Simulation summary

Q: What does DFT-HSE06 give for a substitutional tellurium impurity at the chlorine site (site 2 of 3) in sodium silver chloride (Na4AgCl5) in C2/m, No. 12 (1 out of 15)?
A: The lattice parameter along the a axis is 7.049 Å, the unit-cell parameter b is 3.992 Å, the unit cell dimension c is 16.68 Å, the mean dopant-site bond length (CN = 6) is 3.084 Å and the volumetric strain based on volume per atom is 3.838 %.

Q: What does SOGGA give for a neutral gallium vacancy defect (site 1 of 4) in Ga4AlAsSb4 in Imm2, No. 44 (30-atom supercell, elemental reference states) (remark: doubtful: it includes the strain energy of another functional's geometry)?
A: The formation energy is 2.57 eV.

Task: estimate the DFT-HSE06 result for CaMgAg4 in F-43m.
Answer: DOS near E_F (about ±0.4 eV) 0.378 states/eV per atom

Q: What does r2SCAN+rVV10 give for a (001) slab of intermetallic ScTiNi in Pnma, No. 62 (3.7 Å thick film)?
A: The E_vac − E_F is 2.85 eV.

Q: What does DFT (LDA) give for a substitutional iridium impurity at the tantalum site in B-Ta2O5 in C2/c, No. 15 (1 out of 8) (remark: doubtful: it includes the strain energy of another functional's geometry)?
A: The substitutional energy is 8.83 eV.

Q: What does DFT-r2SCAN give for a (110) slab of intermetallic Zr2NbPd in P4/mmm, No. 123 (9.5 Å thick film)?
A: The E_vac − E_F is 3.99 eV.

Task: estimate the DFT-HSE06 result for a (100) slab of intermetallic IrPt3 in P4/nmm, No. 129 (5.5 Å thick film) (remark: doubtful: it includes the strain energy of another functional's geometry).
Answer: surface formation energy 1.95 J/m2

Q: What does DFT-PBEsol give for a substitutional barium impurity at the strontium site in strontium bismuth phosphide (Sr4BiP2) in I-42d, No. 122 (1 out of 16)?
A: The DOS near E_F (about ±0.4 eV) is 0.734 states/eV per atom.